DFT results

1. planar-constrained hexagonal h-ZnO with 41.7% of the cations replaced by Be, no applied stress, one SQS realization with cell contents Zn28Be20O48: r²SCAN+rVV10 (remark: not checked against measurements) total energy difference with respect to the wurtzite phase 222.6 meV per formula unit
2. Si–C bond cleavage in the SiC or SiCO cluster model Si(OH)3-CH2CH2SiH3 by OH⁻ in aqueous solution, 3 additional explicit water molecules, 1 M etchant, associative mechanism: LC-ωPBE-D3(BJ)/SMD//B3LYP-D4 (remark: this method missed its lab check) largest free energy barrier at 25 °C measured from the reactants or any preceding minimum 160.0 kJ mol⁻¹, log10 of the pseudo-first-order Eyring rate constant per bond in s⁻¹ at 25 °C and 1 mol/L etchant -15.2
3. reaction IrO(MeCp)* → Ir(MeCp)* + O* on Ir(211): rev-vdW-DF2 (remark: this method puts whole depositions too far uphill) reaction energy at infinite separation of the adsorbed species -0.89 eV
4. Pca2_1 ZrO2 (001) slab in vacuum (6 cation layers), c as polar axis, both surfaces F-substituted, each with 2 × (2 F for one O) per 27 Å², P+ and P− faces as cut: one-shot HSE06 on r²SCAN+rVV10 orbitals and geometries (remark: not checked against measurements; the film left that phase as it relaxed, and what it became depends on the search; the k-mesh can miss a band edge) ionisation potential at the positive polar surface 8.64 eV, IP (P⁻ surface) 8.64 eV, EA (positive polar face) 2.98 eV, depth of the conduction band minimum below the vacuum level of the negative polar face 2.98 eV, computed band-gap energy (counting any surface states) 5.67 eV
5. Zn substituting for Si at the (011) twin boundary in C54 TiSi2, 3.53 solute atoms per nm², with a the shortest axis and c the longest: LAK + Landauer transport (remark: the same calculation in r2SCAN missed its lab check on pure metals' clean boundaries; may not be converged) ΔRA relative to the clean boundary 0.698 fΩ m², RA product 1.51 fΩ m², mean electron reflectance 48.2 %, Landauer G/A 0.3187 ×10¹⁵ S/m²
6. Si(111), with one H on each top Si atom, C atom (in C2H5; bonded to 2 H and C, and to Si of the surface) of reacted C2H4 (turned into C2H5 (with H from the slab, on Si)), coverage 0.87 per nm²: r²SCAN+rVV10 (remark: other products may be lower) bonded C–H distance 1.10 Å, bond length d(C-C) 1.53 Å, carbon–silicon bond distance to the surface 1.90 Å, vertical position with respect to the top non-H surface atom prior to adsorption 2.0 Å
7. alpha-gallium oxide, substitutional F on the O site (F(O)), +1 charge state, 1 × 10²⁰ defects per cm³, excluding scattering by free carriers, isotropic average: PBEsol (partly with r²SCAN force constants) + T-matrix and Boltzmann transport (remark: the same calculation in r2SCAN missed its lab check on dopants that give free carriers) κ_L (300 K, defect mass perturbation only) 15.2 W/m-K
8. clean m-HfO2(-111), surface Hf atom (bonded to 6 O, and to O of the adsorbate; 1.3 Å below the adsorbate-free surface's top heavy atom) beside intact adsorbed EtOH, adsorbate coverage of 0.76 per nm²: PBEsol ΔSCF on r²SCAN+rVV10 geometries (remark: its lab check passed, but had no case like this; less sure for a transition metal in a compound) XPS chemical shift of Hf 4f7/2 from the substrate component 0.06 eV
9. the gas-phase ligand exchange In(CH3)3 + SiCl4 → In(CH3)2Cl + SiCl3CH3: r²SCAN-D4//ωB97X-D3(BJ) (remark: not checked against measurements) Δ_rH(298 K) -98.3 kJ mol⁻¹
10. BH2Br* → BH2* + Br* on Mo(110): RPBE//rev-vdW-DF2 (remark: not checked against measurements) reaction energy at infinite separation of the adsorbed species -0.95 eV
11. amorphous In-Ga-O with In:Ga = 1:1, O atom (neighbours Ga at 1.81 Å (which has 3 O), Ga at 1.96 Å (5 O), In at 2.19 Å (5 O); 3.11 Å from the defect) at an O vacancy (charge +1; the missing O was bonded to 1 In and 2 Ga; nearest metals Ga at 1.8 Å, Ga at 1.9 Å, In at 2.3 Å, In at 3.5 Å and Ga at 3.6 Å): HSE06 on r²SCAN geometries (remark: not checked against measurements; a learned potential made the glass; this form is never the stable one in HSE06) Fermi contact coupling A_iso of ¹⁷O -35.9 MHz, principal ¹⁷O HFCC (smallest in magnitude) -26.2 MHz, ¹⁷O hyperfine tensor eigenvalue of second-largest magnitude -26.7 MHz, principal ¹⁷O HFCC (largest in magnitude) -54.6 MHz
12. fluorine–nickel neutral-atom pair in isolation, lowest state found, φ defined by V(r) = (Z_1Z_2e²/4πε_0r)φ(r): scalar-relativistic r²SCAN (remark: not checked against measurements) Coulomb screening factor for atoms 0.9 Å apart 0.0125, Coulomb screening factor for atoms 1 Å apart 0.00767, Coulomb screening factor for atoms 1.1 Å apart 0.00420, Coulomb screening factor for atoms 1.2 Å apart 0.00180, Coulomb screening factor for atoms 1.3 Å apart 0.000200, Coulomb screening factor for atoms 1.4 Å apart -0.000841
13. amorphous In-Ga-Zn-O (In:Ga:Zn = 5:1:6), O atom (bonded to 2 In and 2 Zn; 3.75 Å from the defect) at an O vacancy (charge 0; the missing O was bonded to 1 In, 1 Ga and 2 Zn; nearest metals Ga at 1.5 Å, In at 2.0 Å, Zn at 2.1 Å, Zn at 2.8 Å and Zn at 2.9 Å): LAK on r²SCAN geometries (remark: such values missed their lab check; a learned potential made the glass) ¹⁷O NMR quadrupolar coupling parameter C_Q -2.40 MHz
14. selenium–zirconium neutral-atom pair in isolation, lowest-lying state found, central collision (b = 0), energy in the centre-of-mass frame: scalar-relativistic Hartree-Fock (remark: not checked against measurements) distance of closest approach at 1000 eV 0.623 Å, distance of closest approach at 3000 eV 0.4448 Å
15. amorphous InGaZnO4 of low density (5.53 g/cm³), O atom (bonded to 1 In, 1 Ga and 2 Zn; to 1 In, 2 Ga and 2 Zn without the defect; 3.99 Å from the defect) at an O vacancy (charge +2; the missing O was bonded to 3 In; nearest metals In at 2.3 Å, In at 2.4 Å, In at 3.0 Å, Ga at 3.5 Å and In at 3.6 Å): r2SCAN (remark: such values missed their lab check; a learned potential made the glass; includes a lasting rearrangement of the glass; the sign means little, as η is near 1) ¹⁷O NMR quadrupolar coupling parameter C_Q 1.88 MHz, asymmetry parameter of the nuclear quadrupole interaction 0.95
16. amorphous-phase In2O3, In atom (with a share of the trapped electrons; neighbours O at 2.14, 2.14, 2.16 and 2.45 Å; nearest metal In at 2.88 Å; 3.1 Å from the defect) at interstitial H (charge -1; as a hydroxyl; nearest metals In at 2.4 Å, In at 2.5 Å, In at 2.6 Å, In at 2.8 Å and In at 3.1 Å): LAK on r²SCAN geometries (remark: such values missed their lab check, which had only other elements; a learned potential made the glass; the structure isn't a minimum in HSE06; metals trap two of the electrons, and in HSE06 such forms are almost never as stable as charge +1; includes a lasting rearrangement of the glass) ¹¹⁵In NMR quadrupolar coupling parameter C_Q 226 MHz, asymmetry parameter of the nuclear quadrupole interaction 0.68